Computed values

## MnHfAs2O8 (space group I-4m2), neutral As vacancy (site 1 of 2), 36-atom cell
r²SCAN results
remark: not the ground state
total spin magnetic moment of the cell: 10 μ_B
largest local magnetic moment (spin contribution): 4.095 μ_B

## tetragonal ZnCoSrP(101) surface (space group P4/nmm), film thickness 3.5 Å
GGA-PBEsol results
work function Φ: 4.16 eV